{"formula": "LaPdP", "sg": "I41md", "xc": "DFT (r2SCAN)", "colour parameter L*": 72, "a* (CIELAB colour)": -2, "b* value": 4, "C*": 5}
{"formula": "TmTc2", "sg": "P63/mmc", "xc": "DFT (r2SCAN)", "real relative permittivity (n² − k²) at 633 nm": -9.2, "ε″(633 nm)": 29}
{"formula": "Sr2Pd3Sn4Ge", "sg": "No. 115", "xc": "DFT (r2SCAN)", "average Bader volume of Sr [Å³]": 19.9, "average Bader volume of Pd [Å³]": 24.7, "average Bader volume of Sn [Å³]": 24.9, "average Bader volume of Ge [Å³]": 23.8}
{"formula": "PdSbTe4", "sg": "P2/m", "xc": "r²SCAN+rVV10", "elastic tensor component C46 [GPa]": -10.4}
{"formula": "NiGeS3", "sg": "No. 12", "xc": "hybrid DFT (HSE06)", "calculated band gap [eV]": 2.49}
{"formula": "Hf2Ta2AlC3", "sg": "No. 194", "xc": "DFT (r2SCAN)", "elastic shear modulus [GPa]": 166, "tensile modulus [GPa]": 397, "Poisson ratio (ν)": 0.20, "mass density [g cm⁻³]": 12.1, "K [GPa]": 219, "elastic anisotropy (universal index)": 0.03}
{"formula": "Ca3Ag8In", "sg": "No. 160", "xc": "DFT (r2SCAN)", "unscreened plasma frequency [eV]": 3.74, "Fermi velocity v_F (rms) [×10⁵ m/s]": 5.35, "ρλ [×10⁻¹⁶ Ω m²]": 21.6, "ω_p,min [eV]": 3.47, "highest plasma frequency ω_p in any direction [eV]": 4.23, "ρλ product along the best axis [×10⁻¹⁶ Ω m²]": 18.9}
{"formula": "Sr3SeS2", "sg": "No. 71", "xc": "r²SCAN + spin-orbit coupling", "valence-band Δ_SO [eV]": 0.23, "spin splitting of the valence band [meV]": 0.00, "VB spin-splitting coefficient α [eV Å]": 0.00, "conduction-electron spin splitting [meV]": 0.00, "spin-splitting parameter α of the conduction band [eV Å]": 0.00}
{"formula": "chalcopyrite CdSnSb2", "xc": "r²SCAN+rVV10", "400–700 nm absorption cross section per volume of a sphere in water in the small-particle limit [μm²/μm³]": 9.6, "700–1350 nm absorption cross section per volume of a sphere in water in the small-particle limit [μm²/μm³]": 3.1}
{"formula": "Cd2Ga3CrO8", "sg": "No. 166", "xc": "r²SCAN+U", "chromium electric field gradient (V_zz) [×10²¹ V/m²]": -2.19, "η of the EFG at Cr": 0.00, "magnitude of e²qQ/h at the Cr site [MHz]": 7.95, "highest Cr NQR frequency [MHz]": 3.97}
{"formula": "Zr5Sn4", "sg": "No. 193", "xc": "DFT (r2SCAN)", "real relative permittivity (n² − k²) at 633 nm": 2.5, "ε″(633 nm)": 21}
{"formula": "Ca3Ru2Ge7", "sg": "No. 65", "xc": "DFT (r2SCAN)", "bare conduction-electron plasma energy E_p [eV]": 4.08, "minimum unscreened plasma energy over polarizations [eV]": 2.44, "lowest plasmon energy [eV]": 15.87, "plasmonic FOM (−Re ε/Im ε) at 633 nm": 0.18, "solar-weighted absorptance of an optically thick sample [%]": 41, "visible light transmittance of a 10 nm film [%]": 33}